Simulation summary

DFT (r2SCAN) run on tetragonal Sr3YMg4 (P4/mmm, #123) finished: zz component of the Y electric-field-gradient tensor in its principal axis system = 4.96 ×10²¹ V/m², EFG asymmetry (Y) = 0.00
r2SCAN+rVV10 run on C9H19NO7 (P1) finished: bandgap pressure coefficient α_P = -11.3 meV/GPa, computed ∂E_g/∂(ln V) = 0.21 eV, computed volume deformation potential of the minimum direct band gap = 0.09 eV, inverse volume compressibility = 18.8 GPa
DFT (r2SCAN) run on tetragonal CeFe2P2 (I4/mmm, #139) finished: unscreened free-electron (Drude) plasma energy = 1.89 eV, first (lowest) plasmon energy = 17.62 eV, Q_LSP (−ε′/ε″) at 633 nm = 0.02, solar absorptance α_s (opaque) = 46 %, daylight transmission at 10 nm thickness = 29 %, mean ε2 over 800–2500 nm (interband only, no Drude term) = 39
DFT (r2SCAN) run on orthorhombic RbPaIrO6 (Imma, #74) finished: energy above the convex hull = 68 meV atom⁻¹, E_coh = 5.60 eV/atom, crystallographic density D_x = 6.45 g/cm3, formation energy with SOC = -2.146 eV/atom